Within r²SCAN on r²SCAN+rVV10 geometries, the reaction Ge-S + HBr → Ge-Br + H-S of one molecule with one Ge-S bond in non-crystalline GeS₂ (search over bonds of this kind, lowest result) (remark: barely checked against measurements; a learned potential made the glass; probably about 0.2 eV too low, to judge by coupled cluster on molecules; the molecule may have easier ways to react) is found to have a transition state energy ETS (referenced to the free gas and pristine glass) of 0.16 eV.

Within r²SCAN on r²SCAN+rVV10 geometries, the reaction Si-Si + H2S → Si-SH + H-Si of one molecule with one Si-Si bond in hydrogenated amorphous silicon carbide (SiC:H) with 42% H (modelled as Si40C44H60) (lowest found in a search over such bonds) (remark: barely checked against measurements; the glass is a bond-switching model; probably about 0.2 eV too low, to judge by coupled cluster on molecules) is found to have a transition state energy ETS (referenced to the free gas and pristine glass) of 1.25 eV.